Simulation summary

In₂GeSe (I4̄2d, #122) | r²SCAN+rVV10 with HSE06 band edges | p type limit above valence band 0.38 eV | n type limit below conduction band -0.69 eV
ordered GaSb₀.₇₅As₀.₂₅ (I4̄2m, #121) | r²SCAN+rVV10 with HSE06 band edges | p type limit above valence band -0.86 eV | n type limit below conduction band -0.28 eV
ordered In₀.₇₅Ga₀.₂₅P (P4̄3m, #215) | r²SCAN with HSE06 band edges | p type limit above valence band -0.40 eV | n type limit below conduction band -0.63 eV
Ga2GeSe (I-42d) | r²SCAN with HSE06 band edges | p type limit above valence band 0.14 eV | n type limit below conduction band 0.13 eV
SrLaAgSe₂S (Cmcm, #63) | r²SCAN+rVV10 with HSE06 band edges | p type limit above valence band 0.76 eV | n type limit below conduction band 0.98 eV
BaSb₂Se₄ (P2₁/c, #14) | r²SCAN+rVV10 with HSE06 band edges | p type limit above valence band -0.13 eV | n type limit below conduction band 0.43 eV
AgAuIn2O4 (P-6m2) | r²SCAN with HSE06 band edges (remark: only lower bounds) | p type limit above valence band -2.84 eV | n type limit below conduction band -0.43 eV
Mg₃WO₆ (R3̄, #148) | r²SCAN with HSE06 band edges (remark: only lower bounds) | p type limit above valence band 1.69 eV | n type limit below conduction band 0.29 eV
ordered Mg₀.₅Cd₀.₅Te (P4̄m2, #115) | r²SCAN+rVV10 with HSE06 band edges | p type limit above valence band 0.11 eV | n type limit below conduction band 0.02 eV
TiSn₃O₈ (Immm, #71) | r²SCAN with HSE06 band edges (remark: only lower bounds) | p type limit above valence band 0.91 eV | n type limit below conduction band -0.71 eV
Mg₃SeS₂ (Immm, #71) | r²SCAN with HSE06 band edges | p type limit above valence band -0.07 eV | n type limit below conduction band -0.04 eV
CaP (P-62m) | r²SCAN with HSE06 band edges (remark: only lower bounds) | p type limit above valence band -0.75 eV | n type limit below conduction band -0.08 eV